First-principles data

r2SCAN gives tetragonal Ca2Ni3RhSi4 (P-4m2) a reflectance (450 nm) of 44 %, a reflectance (550 nm) of 56 %, a reflectance (633 nm) of 59 % and a reflectance (650 nm) of 61 %.
r2SCAN predicts that Sc4Ru5In (P4/mmm) has a reflectance (450 nm) of 42 %, a reflectance (550 nm) of 38 %, a reflectance (633 nm) of 36 % and a reflectance (650 nm) of 40 %.
r2SCAN gives tetragonal Sc4TiPd5 (P4/mmm) a reflectance (450 nm) of 25 %, a reflectance (550 nm) of 39 %, a reflectance (633 nm) of 59 % and a reflectance (650 nm) of 62 %.
r2SCAN predicts that orthorhombic Mg3Pt2Ag (Cmmm) has a reflectance (450 nm) of 67 %, a reflectance (550 nm) of 68 %, a reflectance (633 nm) of 71 % and a reflectance (650 nm) of 71 %.
r2SCAN predicts that tetragonal ScHfP2 (I4_1/amd) has a reflectance (450 nm) of 37 %, a reflectance (550 nm) of 34 %, a reflectance (633 nm) of 30 % and a reflectance (650 nm) of 30 %.
r2SCAN gives ScHfSe3 (C2/m) a reflectance (450 nm) of 32 %, a reflectance (550 nm) of 25 %, a reflectance (633 nm) of 19 % and a reflectance (650 nm) of 18 %.
r2SCAN gives hexagonal ScCuAl (P-62m) a reflectance (450 nm) of 58 %, a reflectance (550 nm) of 54 %, a reflectance (633 nm) of 54 % and a reflectance (650 nm) of 55 %.
r2SCAN gives rhombohedral Sn4P3 (R-3m) a reflectance (450 nm) of 72 %, a reflectance (550 nm) of 69 %, a reflectance (633 nm) of 72 % and a reflectance (650 nm) of 71 %.